{"compound": "CeGa", "space_group": "Cmcm", "system": "+1% biaxial strain parallel to (001)", "method": "DFT (PBEsol)", "mean magnitude of the group velocity on the Fermi surface [10⁵ m/s]": 0.657, "spin polarisation in the vicinity of the Fermi level [%]": 73.55, "highest spin moment of any atom [μB]": 0.598, "strain-induced change in total energy [meV atom⁻¹]": 1.819, "average of the two in-plane principal stresses (tension taken as positive) [GPa]": 1.120}
{"compound": "HfSe", "space_group": "P63/mmc", "method": "SOGGA", "remark": "doubtful", "mean magnitude of the group velocity on the Fermi surface [10⁵ m/s]": 4.667}
{"compound": "PoZr", "space_group": "P63/mmc", "system": "+1.5% strain along [1-100], no Poisson relaxation", "method": "PBEsol+SOC", "remark": "doubtful", "mean magnitude of the group velocity on the Fermi surface [10⁵ m/s]": 3.365}
{"compound": "Np", "space_group": "P4/nmm", "method": "SOGGA11", "remark": "doubtful", "mean magnitude of the group velocity on the Fermi surface [10⁵ m/s]": 2.350}
{"compound": "B19 PtV", "system": "under uniaxial strain of +1.2% in the [100] direction", "method": "DFT-LDA", "mean magnitude of the group velocity on the Fermi surface [10⁵ m/s]": 3.266, "strain-induced change in total energy [meV atom⁻¹]": 2.638, "axial stress under uniaxial loading (tensile positive) [GPa]": 4.826}
{"compound": "CuInPd2", "space_group": "P4/mmm", "system": "+1% biaxial strain parallel to (110)", "method": "r2SCAN+SOC", "remark": "doubtful", "mean magnitude of the group velocity on the Fermi surface [10⁵ m/s]": 6.067}
{"compound": "L10 AuCu", "space_group": "P4/mmm", "method": "DFT (PBEsol)", "remark": "doubtful", "mean magnitude of the group velocity on the Fermi surface [10⁵ m/s]": 9.291}
{"compound": "CrMo3", "space_group": "Fm-3m", "system": "at 5 GPa", "method": "DFT (PBEsol)", "remark": "doubtful", "mean magnitude of the group velocity on the Fermi surface [10⁵ m/s]": 3.694}
{"compound": "AuCuIn2", "space_group": "P-6m2", "method": "HISS", "remark": "doubtful", "mean magnitude of the group velocity on the Fermi surface [10⁵ m/s]": 11.95}
{"compound": "AgAu2Sb", "space_group": "Pmmm", "method": "r2SCAN-L", "remark": "doubtful", "mean magnitude of the group velocity on the Fermi surface [10⁵ m/s]": 10.61}
{"compound": "D022 AlNi3", "expt.": "AlNi3 (L1_2, Pm-3m): Young's modulus = 203.1 GPa; AlNi3 (γ', Pm-3m): shear modulus = 77 GPa (polycrystalline average)", "method": "r2SCAN meta-GGA", "mean magnitude of the group velocity on the Fermi surface [10⁵ m/s]": 1.797, "VRH shear modulus G [GPa]": 73.93, "Hill Young's modulus E_H [GPa]": 197.7, "stiffness matrix element C11 [GPa]": 276.3, "stiffness matrix element C12 [GPa]": 138.5, "stiffness matrix element C13 [GPa]": 190.4}
{"compound": "MoN2Zr", "space_group": "P-6m2", "method": "HSE06 hybrid DFT", "remark": "doubtful", "mean magnitude of the group velocity on the Fermi surface [10⁵ m/s]": 2.686}
{"compound": "ScWB2", "space_group": "Amm2", "method": "v2-sregTM", "remark": "doubtful", "mean magnitude of the group velocity on the Fermi surface [10⁵ m/s]": 4.810}
{"compound": "L12-ordered Au3Cu", "method": "r2SCAN meta-GGA", "mean magnitude of the group velocity on the Fermi surface [10⁵ m/s]": 8.979, "VRH shear modulus G [GPa]": 28.83, "Hill Young's modulus E_H [GPa]": 81.45, "stiffness matrix element C11 [GPa]": 179.9, "stiffness matrix element C12 [GPa]": 142.8, "stiffness matrix element C44 [GPa]": 38.74}
{"compound": "ordered BaZn0.5Cd0.5", "space_group": "Imm2", "method": "DFT (PBEsol)", "mean magnitude of the group velocity on the Fermi surface [10⁵ m/s]": 3.734}
{"compound": "NiZn3", "space_group": "I4/mmm", "system": "lattice parameters set to NiAu3 values", "method": "rMS-RPBEl", "mean magnitude of the group velocity on the Fermi surface [10⁵ m/s]": 7.575, "highest spin moment of any atom [μB]": 0.000}
{"compound": "NiPt", "space_group": "Pmmn", "system": "under uniaxial strain of -2% in the [001] direction", "method": "DFT (PBEsol)", "remark": "doubtful", "mean magnitude of the group velocity on the Fermi surface [10⁵ m/s]": 2.564}
{"compound": "CGaHf2", "space_group": "R3m", "method": "r2SCAN+SOC", "mean magnitude of the group velocity on the Fermi surface [10⁵ m/s]": 6.382}
{"compound": "ordered Hf0.5Zr0.5N", "space_group": "P-6m2", "method": "r2SCAN meta-GGA", "remark": "doubtful", "mean magnitude of the group velocity on the Fermi surface [10⁵ m/s]": 4.718}
{"compound": "Co3Cu", "space_group": "P-6m2", "method": "DFT-LDA", "mean magnitude of the group velocity on the Fermi surface [10⁵ m/s]": 2.733, "spin polarisation in the vicinity of the Fermi level [%]": -60.57, "highest spin moment of any atom [μB]": 1.555}
{"compound": "AlNiPtRu", "space_group": "F-43m", "method": "r2SCAN meta-GGA", "mean magnitude of the group velocity on the Fermi surface [10⁵ m/s]": 1.643, "stiffness matrix element C11 [GPa]": 177.0, "stiffness matrix element C12 [GPa]": 250.9, "stiffness matrix element C44 [GPa]": 80.60}
{"compound": "alpha-CTa2", "space_group": "P-3m1", "system": "+1.12% [1-100]/[0001] shear strain", "method": "DFT (PBEsol)", "remark": "doubtful", "mean magnitude of the group velocity on the Fermi surface [10⁵ m/s]": 4.054}
{"compound": "tetragonal RhTi", "system": "under uniaxial strain of -3% in the [001] direction", "method": "HSE12s", "mean magnitude of the group velocity on the Fermi surface [10⁵ m/s]": 5.750}
{"compound": "hexagonal NiS", "method": "DFT-LDA", "remark": "doubtful", "mean magnitude of the group velocity on the Fermi surface [10⁵ m/s]": 3.605}